Computed values

crystal	space group	system	theory	remark	result
Si0.5Ge0.5(100)-(2×1), with one H on each dimer atom	-	reaction SiH4 → SiH3* + H* (opening one of the surface's Si-Ge bonds), 1.22 nm² cell	r2SCAN+rVV10	not checked against measurements; one random arrangement of the alloy	ΔE_r for forming the adsorbed products from the non-interacting reactants -0.24 eV
gas-phase electron-impact dissociative ionization e + IrClBr → IrBr⁺ + Cl + 2e	-	-	ωB97M-V//ωB97X-D3(BJ)	not checked against measurements	thermodynamic threshold energy at 0 K 12.77 eV
cubic RhAl	Pm-3m	isolated [110] nanowire with a diameter of 0.57 nm, made, 8 atoms per unit cell, composition Al4Rh4	PBEsol + non-self-consistent spin-orbit coupling on rescaled r2SCAN geometries	-	Fermi-level DOS per atom 0.449 states/(eV atom)
alpha-Al2O3	R-3c	substitutional C impurity at the O site (CO)	DFT-r2SCAN	the spin is unsure	number of unpaired electrons in the +4 charge state 0.0; number of unpaired electrons in the 0 charge state 2; number of unpaired electrons in the -1 charge state 1; number of unpaired electrons in the -2 charge state 0.0; C local moment for q = 0 (PAW sphere) 0.80 μB; C local moment for q = -1 (PAW sphere) 0.39 μB
gas-phase dissociation Sn(NHMe)4 → Sn(NHMe)3 + NHMe	-	-	PBE0-D3(BJ)//ωB97X-D3(BJ)	not checked against measurements	energy required to break the bond at T = 0 K 2.51 eV
Sn4 cluster on Mo(110)	-	before reaction with the surface	DFT-PBEsol	the same calculation in r2SCAN+rVV10 missed its lab check	energy of the heaped or upright form less the flat-lying form 1.41 eV
gaseous Sb(OEt)	-	name: ethoxoantimony	ωB97X-D3(BJ)	-	Hirshfeld charge on Sb 0.20 e; ethoxide ligand charge (Hirshfeld) -0.21 e; Hirshfeld ρ_s(Sb) 1.80; net Hirshfeld spin of the OC2H5 fragment 0.20
gas-phase dissociative attachment (e + Ni(OAc)2 → OAc⁻ + Ni(OAc))	-	-	r2SCAN-D4//ωB97X-D3(BJ)	not checked against measurements; a ground state's spin is unsure	thermodynamic threshold energy at 0 K 1.31 eV